With r2SCAN+rVV10, we obtain for YPt₃(100) on top of Ba₃In₂O₆(001) (remark: this method failed a lab check: work of separation) a work of interfacial separation of 2.25 J/m².

Calculations on the orthorhombic CaSnO₃(010)/K₂HgO₂(001) heterointerface with r2SCAN+rVV10 with HSE06 band edges yield a valence-band edge of the film above that of the substrate of 0.724 eV and a conduction-band edge of the film above that of the substrate of 1.64 eV.

With r2SCAN+rVV10, we obtain for Pm-3m ZrIr3(110) on Pnma LaScO3(100) a shortest distance across the interface of 2.03 Å and a dipole-induced potential shift at the interface of 0.471 eV.

Calculations on a Zr₅Si₃ contact on Si(110) with r2SCAN with HSE06 band edges yield an E_c − E_F at the interface of 0.306 eV and an E_F − E_v at the interface of 0.813 eV.

With r2SCAN+rVV10 with HSE06 band edges, we obtain for Ir(111) in contact with TiO₂(110) (brookite structure) an E_c − E_F at the interface of 0.765 eV.

With r2SCAN+rVV10, we obtain for TiS₃(001) on top of CuGaTe₂(110) a work of interfacial separation of 0.210 J/m², a shortest distance across the interface of 2.32 Å and a dipole-induced potential shift at the interface of 0.188 eV.

Calculations on AlGeTe3 (R-3) with r2SCAN+rVV10 yield a bulk elastic modulus of 29 GPa.

Calculations on the Sr₂B₂O₅(001)/KMgF₃(110) heterointerface with r2SCAN+rVV10 with HSE06 band edges yield a valence-band edge of the film above that of the substrate of 2.34 eV and a conduction-band edge of the film above that of the substrate of -1.29 eV.

Calculations on LuMg(100) on top of ZrN(100) with r2SCAN+rVV10 yield a work of interfacial separation of 2.17 J/m², a shortest distance across the interface of 2.39 Å and a work function difference (film minus the substrate) of 1.08 eV.

Calculations on MgS0.875Se0.125/Zn0.5625Cd0.125Mg0.3125S0.8125Se0.1875 on GaAs(001) with HSE06+SOC yield a conduction-band edge of the second layer above that of the first layer of -0.486 eV, a valence-band edge of the first layer above that of the second layer of -0.695 eV, a calculated E_g(first layer) of 4.23 eV and a calculated E_g(second layer) of 3.05 eV.

Calculations on a ZnPS₃/SnS₂ van der Waals heterostructure with r2SCAN+rVV10 with HSE06 band edges yield a conduction-band edge of the top layer above that of the bottom layer of 1.61 eV.

Calculations on Li₃TaO₄(001) on top of InP(110), coincidence cell 2 with r2SCAN+rVV10 yield a work of interfacial separation of 0.544 J/m², a shortest distance across the interface of 2.12 Å and a dipole-induced potential shift at the interface of -0.371 eV.

With r2SCAN+rVV10 with HSE06 band edges, we obtain for the Bi₂GeO₅(100)/CaI₂(0001) heterointerface a valence-band edge of the film above that of the substrate of -1.01 eV and a conduction-band edge of the film above that of the substrate of -1.75 eV.

Calculations on the Ag₂SiO₃(001)/Rb₂ZnCl₄(001) heterointerface with r2SCAN+rVV10 with HSE06 band edges yield a valence-band edge of the film above that of the substrate of 1.49 eV and a conduction-band edge of the film above that of the substrate of -2.46 eV.

With DFT-r2SCAN, we obtain for a Ga contact on Ge(100) a specific interface energy γ_i of 0.726 J/m².

With r2SCAN+rVV10 with HSE06 band edges, we obtain for a V₂AlC(0001) contact to YVO₄(110) (remark: this method failed a lab check: a barrier's change between two metals on one substrate) an E_c − E_F at the interface of 0.378 eV and an E_F − E_v at the interface of 4.08 eV.

Calculations on the WS₂(0001)/Si(100) heterointerface with r2SCAN+rVV10 with HSE06 band edges yield a valence-band edge of the film above that of the substrate of -0.468 eV and a conduction-band edge of the film above that of the substrate of -0.0801 eV.

With r2SCAN+rVV10, we obtain for trigonal La₂O₃(0001) on top of RbErS₂(0001) a work of interfacial separation of 0.208 J/m², a shortest distance across the interface of 3.48 Å and a dipole-induced potential shift at the interface of 0.252 eV.

With r2SCAN+rVV10, we obtain for ErMg(100) on top of Ru(10-10), coincidence cell 2 a work of interfacial separation of 4.25 J/m², a shortest distance across the interface of 2.51 Å and a work function difference (film minus the substrate) of -1.75 eV.

With r2SCAN+rVV10, we obtain for Fm-3m Pd(100) on Pm-3m TmMg(100) a work of interfacial separation of 4.63 J/m², a shortest distance across the interface of 2.37 Å and a work function difference (film minus the substrate) of 2.00 eV.

Calculations on the K₂S₃(010)/MnS(100) heterointerface with r2SCAN+rVV10 with HSE06 band edges yield a valence-band edge of the film above that of the substrate of -0.790 eV and a conduction-band edge of the film above that of the substrate of -1.24 eV.

Calculations on a Sc contact on GaAs(110) with DFT-r2SCAN yield a specific interface energy γ_i of -2.79 J/m².

With r2SCAN+rVV10, we obtain for Im-3m Na(110) on Pm-3n W(100), fit 3 a work of interfacial separation of 1.82 J/m², a shortest distance across the interface of 3.13 Å and a work function difference (film minus the substrate) of -2.21 eV.

With r2SCAN+rVV10, we obtain for ScS(100) on top of Mg₃Sb₂(10-11) a shortest distance across the interface of 2.56 Å and a dipole-induced potential shift at the interface of -0.270 eV.